Calculated properties

HSE06 run on Pt2PdSi4 (R-3m), (10-11) surface, 9.9 Å film finished: electron work function = 4.98 eV
HLE16 run on MgTaRuIr (F-43m), (110) surface, 11.0 Å film finished: electron work function = 4.69 eV
HSE12s run on Sc3GaCN (P-3m1, No. 164) finished: DOS near E_F (about ±0.4 eV) = 0.421 states/eV per atom
LDA run on ZrSnS2Se2 (Pmn21, No. 31), nanosheet, 1 layer (remark: doubtful: it includes the strain energy of another functional's geometry) finished: ΔH_f = -0.84 eV per atom
PBEsol run on Cu5Se2O (P21/m, No. 11), Se-site S, 1 in 8 finished: a = 3.820 angstrom, cell length b = 11.49 angstrom, c lattice constant = 6.089 angstrom, mean dopant–neighbour distance over the 6 closest atoms = 2.459 angstrom, change in average atomic volume = -0.725 %
r2SCAN run on (001)-oriented CaBiO2Cl surface (P21/m, No. 11), 14.9 Å film finished: γ_surf = 0.74 J m⁻²
vdW-DF2 run on Hf3Ta3Zr2V (R3, No. 146) finished: calculated E_gap = 0.00 eV
WC run on ordered Sc0.25Al0.75N (P3m1, No. 156), Al-site Hg (site 4 of 6), 1 in 18 (remark: doubtful: it includes the strain energy of another functional's geometry) finished: substitution energy = 6.20 eV
TM run on Ga6PAs4Sb (Cm) finished: calculated largest gap near E_F = 0.338 eV, calculated HOMO-LUMO energy gap ΔE_HL = 0.338 eV
PBEsol run on Ta2C (Pnma) finished: DOS near E_F (about ±0.4 eV) = 0.260 states/eV per atom, G_VRH = 157.9 GPa, VRH-averaged elastic modulus E = 397.7 GPa, Poisson's ratio (Hill) = 0.259, longitudinal wave speed c_L in a polycrystal = 5.647 km s⁻¹, v_t (polycrystal) = 3.219 km s⁻¹
r²SCAN0 run on In6NP4As (P3m1, No. 156) finished: calculated largest gap near E_F = 0.772 eV, calculated HOMO-LUMO energy gap ΔE_HL = 0.772 eV
PBEsol run on Cs2LiAgBr3Cl (P4mm, No. 99) finished: ΔH_f = -1.52 eV per atom
HISS run on YMnC2 (P63/mmc) finished: DOS near E_F (about ±0.4 eV) = 0.181 states/eV per atom, spin polarization near the Fermi level = -30.31 %, maximum local spin moment = 3.658 Bohr magnetons
HISS run on (001)-oriented Ti3Zn2N surface (P4132, No. 213), 10.1 Å film (remark: doubtful: it includes the strain energy of another functional's geometry) finished: γ_surf = 2.19 J m⁻²
DD-RSH-CAM run on In4TeSe2S (Pm, No. 6), In-site Sn (site 4 of 8), 1 in 16 (remark: doubtful) finished: total spin moment per cell = 0.500 Bohr magnetons, maximum local spin moment = 0.081 Bohr magnetons
r2SCAN run on Ta2WCN2 (P1), neutral Ta vacancy (6-fold site), 36-atom cell finished: DOS near E_F (about ±0.4 eV) = 0.192 states/eV per atom